Simulation summary

[dielectric-dependent r2SCAN hybrid on r2SCAN geometries] silicon carbide (SiC) (space group P63mc, No. 186), interstitial boron at an a-type threading edge dislocation (TED), 4H crystal, dislocation running along [0001], b = 1/3⟨11-20⟩, plane of glide (1-100), energetically preferred core of those found, line coverage of one defect per 10.1 Å (remark: the same calculation in r2SCAN missed its lab check in Si; may not be converged with the cell's size; a better reconstructed core would probably bind less): dislocation binding energy with the Fermi level at the middle of the band gap, positive if attractive, defect charge +1 in the bulk and 0 at the dislocation core = 9.09 eV
[DFT (r2SCAN)] silicon (Si) (space group Fd-3m, No. 227), Se substituting for Si at the interstitial-type Frank partial, Burgers vector 1/3⟨111⟩, line along ⟨110⟩, fault plane (111), core structure: 5/7 ring, with every atom fourfold, one defect per 15.4 Å of line (remark: this method missed its lab check): dislocation binding energy with the Fermi level at the middle of the band gap, positive if attractive, defect charge +1 in the bulk and 0 at the dislocation core = 1.32 eV, E_b to the dislocation (q = +2, E_b > 0 attractive) = 0.82 eV, E_b to the dislocation (q = +1, E_b > 0 attractive) = 1.04 eV, E_b to the dislocation (q = 0, E_b > 0 attractive) = 1.52 eV